## SrCaPd2Ga2 (space group P-3m1)
r²SCAN+SOC results
density of electronic states g(E) within roughly 0.2 eV on either side of the Fermi level: 0.586 states/eV per atom

## BaAuCu (space group P-6m2)
r²SCAN+D3(BJ)-ATM results
density of electronic states g(E) within roughly 0.2 eV on either side of the Fermi level: 0.368 states/eV per atom
Fermi velocity averaged over the Fermi surface: 5.973 10⁵ m/s
Drude plasma energy ħω_p averaged over directions: 4.025 eV
intraband plasma energy for polarisation parallel to the basal plane: 4.389 eV
ħω_p,c: 3.172 eV
ρ × λ (directional average): 22.37 10⁻¹⁶ Ω m²

## TaWMoN3 (space group R3)
r²SCAN results
density of electronic states g(E) within roughly 0.2 eV on either side of the Fermi level: 0.478 states/eV per atom

## CaMg3La2 (space group P4/mmm), constrained to the SrMg3La2 lattice
PBEsol+SOC results
density of electronic states g(E) within roughly 0.2 eV on either side of the Fermi level: 1.005 states/eV per atom

## hexagonal close-packed Ru, uniaxial strain ∥ [1-100]: -2%
AM05 results
density of electronic states g(E) within roughly 0.2 eV on either side of the Fermi level: 0.760 states/eV per atom
Fermi velocity averaged over the Fermi surface: 6.817 10⁵ m/s
uniaxial stress (+ tensile, − compressive): -11.84 GPa

## LaRhAs (space group I41md), -2.25% biaxial strain in the (001) plane
rVV10 results
density of electronic states g(E) within roughly 0.2 eV on either side of the Fermi level: 0.521 states/eV per atom

## Hf3S2Se3Te (space group P3m1)
r²SCAN+D3(BJ) results
density of electronic states g(E) within roughly 0.2 eV on either side of the Fermi level: 0.166 states/eV per atom

## FeCo2Ga (space group Fm-3m), +1.6% biaxial strain in the (001) plane
LDA results
density of electronic states g(E) within roughly 0.2 eV on either side of the Fermi level: 0.350 states/eV per atom
Fermi velocity averaged over the Fermi surface: 5.176 10⁵ m/s
spin polarization near E_F: 25.27 %
largest local spin magnetic moment μ_spin: 2.885 μB

## TiMo4AlC2 (space group P-6m2)
optB86b-vdW results
density of electronic states g(E) within roughly 0.2 eV on either side of the Fermi level: 0.640 states/eV per atom

## Heusler FeCo2Ge, uniaxial strain ∥ [110]: +2.4%
WC results
density of electronic states g(E) within roughly 0.2 eV on either side of the Fermi level: 1.109 states/eV per atom
Fermi velocity averaged over the Fermi surface: 2.139 10⁵ m/s
spin polarization near E_F: -65.08 %
largest local spin magnetic moment μ_spin: 2.818 μB

## Co2HfSi2 (space group I4/mmm), (110) in-plane biaxial strain of +2%, no out-of-plane cell relaxation
HISS results
density of electronic states g(E) within roughly 0.2 eV on either side of the Fermi level: 0.267 states/eV per atom
E_strain: 16.88 meV per atom
mean biaxial stress (tension positive): 10.09 GPa

## TiAuZn (space group P4mm)
SOGGA results
density of electronic states g(E) within roughly 0.2 eV on either side of the Fermi level: 0.885 states/eV per atom
spin polarization near E_F: -5.09 %
largest local spin magnetic moment μ_spin: 0.198 μB

## MgZr2Rh (space group P4mm), at a pressure of 6 GPa
HSE06 results
density of electronic states g(E) within roughly 0.2 eV on either side of the Fermi level: 0.360 states/eV per atom
Fermi velocity averaged over the Fermi surface: 5.125 10⁵ m/s

## Mg2AuAg (space group P4/mmm)
optB88-vdW results
density of electronic states g(E) within roughly 0.2 eV on either side of the Fermi level: 0.276 states/eV per atom
Fermi velocity averaged over the Fermi surface: 12.24 10⁵ m/s

## WRh2Al (space group I4/mmm), constrained to the TaRh2Al lattice
HSE06 results
density of electronic states g(E) within roughly 0.2 eV on either side of the Fermi level: 0.773 states/eV per atom
Fermi velocity averaged over the Fermi surface: 3.180 10⁵ m/s

## Zr4GaSiC2 (space group P-6m2)
AM05 results
density of electronic states g(E) within roughly 0.2 eV on either side of the Fermi level: 0.348 states/eV per atom

## BaAs3 (space group C2/m), +1.6% biaxial strain in the (001) plane
vdW-DF3-opt2 results
density of electronic states g(E) within roughly 0.2 eV on either side of the Fermi level: 0.112 states/eV per atom
E_strain: 3.016 meV per atom
mean biaxial stress (tension positive): 1.174 GPa

## Ta2Ru (space group I4/mcm)
GGA-PBEsol results
density of electronic states g(E) within roughly 0.2 eV on either side of the Fermi level: 0.984 states/eV per atom
Drude plasma energy ħω_p averaged over directions: 3.361 eV
intraband plasma energy for polarisation parallel to the basal plane: 3.178 eV
ħω_p,c: 3.700 eV
ρ × λ (directional average): 13.40 10⁻¹⁶ Ω m²
basal-plane ρλ: 14.28 10⁻¹⁶ Ω m²

## Sc2Mg (space group Cmcm)
GGA-PBEsol results
density of electronic states g(E) within roughly 0.2 eV on either side of the Fermi level: 1.383 states/eV per atom

## BaIn2Ga2 (space group I4/mmm), at a pressure of 6 GPa
HSEsol+SOC results
density of electronic states g(E) within roughly 0.2 eV on either side of the Fermi level: 0.166 states/eV per atom

## MnNi5 (space group P-6m2)
r²SCAN results
density of electronic states g(E) within roughly 0.2 eV on either side of the Fermi level: 1.205 states/eV per atom
spin polarization near E_F: -75.16 %
largest local spin magnetic moment μ_spin: 3.561 μB

## Ti2WRh3 (space group P4/mmm)
HSE06 results
density of electronic states g(E) within roughly 0.2 eV on either side of the Fermi level: 0.515 states/eV per atom

## Ag2IrNiCu2Al2 (space group P-4m2)
r²SCAN+rVV10 results
density of electronic states g(E) within roughly 0.2 eV on either side of the Fermi level: 0.339 states/eV per atom

## YHfAg4 (space group Cmmm)
r²SCAN results
density of electronic states g(E) within roughly 0.2 eV on either side of the Fermi level: 0.305 states/eV per atom
Drude plasma energy ħω_p averaged over directions: 3.021 eV
ρ × λ (directional average): 29.42 10⁻¹⁶ Ω m²

## CdPbBi2 (space group I-42d)
LDA results
density of electronic states g(E) within roughly 0.2 eV on either side of the Fermi level: 0.228 states/eV per atom

## SrLaAg2Ga2 (space group P-3m1), +1.2% uniaxial strain along [11-20]
r²SCAN+D3(BJ)-ATM results
density of electronic states g(E) within roughly 0.2 eV on either side of the Fermi level: 0.839 states/eV per atom
E_strain: 0.233 meV per atom
uniaxial stress (+ tensile, − compressive): 0.482 GPa

## Mg6Cu2Pd (space group P-3m1)
rMS-RPBEl results
density of electronic states g(E) within roughly 0.2 eV on either side of the Fermi level: 0.311 states/eV per atom

## IrPt (space group R-3m)
r²SCAN results
density of electronic states g(E) within roughly 0.2 eV on either side of the Fermi level: 1.196 states/eV per atom
Fermi velocity averaged over the Fermi surface: 4.747 10⁵ m/s

## ZrIn2Ga (space group I4/mmm)
TPSS results
density of electronic states g(E) within roughly 0.2 eV on either side of the Fermi level: 0.311 states/eV per atom
Fermi velocity averaged over the Fermi surface: 7.048 10⁵ m/s

## NbW2Au3 (space group P4/mmm), constrained to the NbW2Ir3 lattice
WC results
density of electronic states g(E) within roughly 0.2 eV on either side of the Fermi level: 0.936 states/eV per atom

## ordered Ge0.25Sn0.625Si0.125 (space group Cmm2), (001) in-plane biaxial strain of +3%, no out-of-plane cell relaxation
LDA results
density of electronic states g(E) within roughly 0.2 eV on either side of the Fermi level: 0.140 states/eV per atom

## Hf3NbC4 (space group Cmmm)
SOGGA results
density of electronic states g(E) within roughly 0.2 eV on either side of the Fermi level: 0.214 states/eV per atom